Simulation summary

Crystal  Space group  Functional  min. optical phonon freq. at Γ (imag. as negative) [cm⁻¹]
Cu3 Sn4  C2/m  hybrid DFT (HSE06)  59.07